Calculated properties

PBEsol gives Zr$_{2}$CuRh in Cmmm (SL with (m, n) = (1, 1)) a mean interatomic distance between copper and its 13 nearest neighbouring atoms of 2.966 Å.